First-principles data

When Zr at the Mo position in β-MoB2 (1 in every 8 substituted) is calculated with OFR2 (remark: doubtful: it includes the strain energy of another functional's geometry), the substitution energy is -0.6 eV. We ran optB88-vdW on O at the C position (next to 6 Zr) in Hf3Zr3C2N4 (P3m1) (1 in every 6 substituted) (remark: doubtful: it includes the strain energy of another functional's geometry) and found that its substitution energy is -3.9 eV. We ran r²SCAN+D3(BJ) on Al at the Sb position in scandium tin antimonide Sc10Sn3Sb3 (P31m) (1 in every 9 substituted) and found that its substitution energy is 1.5 eV. We ran r2SCAN on Rh at the vanadium position in A15 V3Ge (1 in every 24 substituted) and found that its substitution energy is -1.1 eV. When Cd at the In position (site 1 of 2) in InBP2 (P3m1) (1 in every 8 substituted) is calculated with HSE06, the substitution energy is 0.1 eV. We ran PBEsol on Mn at the Zr position in zirconium titanium tin silicide Zr3Ti3Sn2Si (P-62m) (1 in every 9 substituted) and found that its substitution energy is 2.2 eV. We ran PBEsol on Zn at the Al position (3-fold site) in Ga2AlN2As (P3m1) (1 in every 6 substituted) and found that its substitution energy is 0.6 eV. We ran PBEsol on Ni at the Cu position (6-fold site) in cobalt copper sulfide Co3Cu3S8 (R-3m) (1 in every 6 substituted) and found that its substitution energy is -1.2 eV. We ran PBEsol on Sn at the Ga position in scandium nickel gallium germanide Sc2Ni4GaGe3 (P-4m2) (1 in every 4 substituted) and found that its substitution energy is 0.8 eV. When S at the N position (site 4 of 6) in scandium gallium aluminum nitride ScGa2Al3N6 (P3m1) (1 in every 18 substituted) is calculated with r2SCAN, the substitution energy is 2.8 eV. We ran PBEsol on P at the S position (next to 2 Cd, 1 Cu and 1 Ga) in copper cadmium gallium sulfide CuCdGaS3 (Cm) (1 in every 18 substituted) and found that its substitution energy is 1.5 eV. When I at the Te position (site 1 of 2) in Pt4SSe5Te2 (P3m1) (1 in every 6 substituted) is calculated with optB88-vdW (remark: doubtful: it includes the strain energy of another functional's geometry), the substitution energy is 0.3 eV. We ran PBEsol on Au at the Ag position (site 1 of 2) in intermetallic Pt3Ag4 (R3) (1 in every 16 substituted) and found that its substitution energy is -0.1 eV. We ran MACE-MPA-0 (machine-learned potential) on Ni at the Cu position in intermetallic Ag3Cu2 (I4/mmm) (1 in every 10 substituted) and found that its substitution energy is 0.2 eV. We ran LDA on S at the Se position in niobium selenide Nb5Se4 (I4/m) (1 in every 12 substituted) (remark: doubtful: it includes the strain energy of another functional's geometry) and found that its substitution energy is -1.0 eV. We ran PBEsol on Ag at the Pt position (site 1 of 2) in intermetallic FePt3 (P4/mmm) (1 in every 24 substituted) and found that its substitution energy is 0.8 eV. When Re at the Al position in CuAl2O4 spinel (1 in every 8 substituted) is calculated with MACE-MPA-0 (machine-learned potential), the substitution energy is 4.4 eV. When Hf at the Ti position in intermetallic TiRhCu4 (F-43m) (1 in every 4 substituted) is calculated with r2SCAN, the substitution energy is -0.6 eV. When Sb substituting for Ge in SrCd2Ge2 (I4/mmm) (1 in 10) is calculated with PET-OMAD-S (machine-learned potential), the substitution energy is 0.1 eV. When Si at the P position in cesium gallium phosphide CsGaP (Immm) (1 in every 10 substituted) is calculated with r2SCAN, the substitution energy is 1.8 eV. We ran vdW-DF-cx on As at the Bi position in tetradymite-type Bi2Te2Se (1 in every 14 substituted) (remark: doubtful: it includes the strain energy of another functional's geometry) and found that its substitution energy is 0.7 eV. When Nb substituting for Zr in Zr2RuPt3Si4 (P-4m2) (1 in 8) is calculated with PBEsol, the substitution energy is 1.5 eV. We ran OFR2 on Au at the Pt position in intermetallic PtPdSn4 (P4/mmm) (1 in every 4 substituted) (remark: doubtful: it includes the strain energy of another functional's geometry) and found that its substitution energy is 1.1 eV. We ran r2SCAN on Pt substituting for Ru in TaRuCu (I4mm) (1 in 9) and found that its substitution energy is -0.3 eV.